Calculated properties

compound; space group; functional; result
FePd2Ag; P4/mmm; WC; "N(E) within ~0.2 eV of EF 0.722 states/eV per atom; Fermi-surface average of vF 4.427 10⁵ m/s; spin polarisation near the Fermi level -58.12 %; largest atomic spin magnetic moment 3.004 μB"
Nb2W3; R-3m; DFT (LDA); N(E) within ~0.2 eV of EF 0.510 states/eV per atom